HSE06 ΔSCF on r²SCAN+rVV10 geometries run on hydroxylated α-Al₂O₃(0001) slab carrying 15.3 bridging OH groups per square nanometer of surface, C atom (in a molecule with no bond to the surface; bonded to 2 C; one of 2 alike) of intact adsorbed 3-hexyne, at a coverage of 0.73/nm² (remark: not checked against measurements) finished: core-level C 1s binding-energy shift (relative to C bonded to 2 C in gaseous hexyne) = -0.69 eV